| Compound | System | Functional | Remark | Initial-state Zn 1s binding-energy shift (relative to its element's mean in the defect-free film) [eV] | Initial-state Zn 1s binding-energy shift (relative to the same atom without the defect) [eV] |
|---|---|---|---|---|---|
| amorphous InGaZnO$_{4}$ | Zn atom (neighbours O at 2.00, 2.01, 2.03, 2.03 and 2.17 Å; nearest metal In at 3.04 Å; 2.41 Å from the defect) at interstitial H (charge +1; as a hydroxyl; nearest metals Zn at 2.3 Å, Zn at 2.4 Å, Zn at 2.5 Å, In at 2.5 Å and In at 2.7 Å) | DFT (r2SCAN) | not checked against measurements; a learned potential made the glass; without the cell's charged background, about 0.2 eV higher per unit of positive charge; with the core hole its sign may differ | -0.21 | 0.24 |